At the HSE06 on r²SCAN geometries level, an O atom (bonded to 1 In, 1 Ga and 1 Zn; 2.80 Å from the defect) at an O vacancy holding two H (charge 0; as two H on metals; the missing O was bonded to 3 In and 1 Ga; nearest metals Ga at 1.7 Å, In at 2.1 Å, In at 2.3 Å, In at 2.6 Å and Zn at 3.4 Å) in a-InGaZnO₄ (remark: such values missed their lab check; a learned potential made the glass) shows a quadrupole coupling C_Q of ¹⁷O of 5.81 MHz. At the HSE06-D3(BJ)//r²SCAN+rVV10 level, the etch step (*O)SiF3 + H2O(g) → *OH + SiF3(OH)(g) (H2O breaking the last Si-O back bond) on α-cristobalite SiO2(101) with 4.9 single silanols per nm² (1.63 nm² cell) (remark: not checked against measurements) shows an adsorption energy before reaction (negative if bound) of -0.54 eV, a reaction energy (from the separated reactants to the separated products) of 0.40 eV, a reaction energy (from the separated reactants to the adsorbed products, before desorption) of -0.31 eV and a desorption energy of the gaseous product of 0.71 eV.